Computed values

crystal & system & method & remark & mean length of the stretching bonds [Å] \\
\hline
OH-terminated α-cristobalite SiO$_{2}$(101) with 4.9 single Si-OH groups per nm² & band of the O-H stretch of hydrogen-bonded OH bonded to Si (one mode per cell) at the reacting site after the step O-MoCl3(OH)* + H2O → O-MoCl2(OH)2* + HCl (earlier: MoCl5 binds at O-H and loses Cl as HCl, then H2O replaces the grafted group's Cl with OH, releasing HCl), 1.6 nm² cell & rev-vdW-DF2 & the product may have lower forms & 0.985 \\